r2SCAN run on additional He atom in a-Ti35Al15N50, in one cell, at the most stable site, with nearby atoms N 2.35, N 2.42, Al 2.46, Ti 2.48, N 2.50, N 2.50, N 2.56, N 2.59, Ti 2.59, Al 2.61, N 2.64, Ti 2.67, Ti 3.02, Ti 3.08 Å away (remark: a learned potential made the glass) finished: vibrational frequency of He in the fixed host (lowest of three modes) = 375 cm⁻¹, vibrational frequency of He in the fixed host (middle of three modes) = 421 cm⁻¹, vibrational frequency of He in the fixed host (highest of three modes) = 526 cm⁻¹